We ran rev-vdW-DF2 on the reaction Ti(N(CH3)2)Cl* → TiCl* + N(CH3)2* on Si/Ti-terminated Ti5Si3(0001) (remark: the program warned about an electronic state) and found that its stretched Ti-N bond length in the TS geometry (bond breaking) is 3.30 Å, its magnitude of the imaginary frequency at the transition state in the rigid-slab approximation is 37 cm-1, its net Bader charge of the adsorbate at the transition state is -0.15 e and its change in forward activation energy on including zero-point energy is -0.01 eV.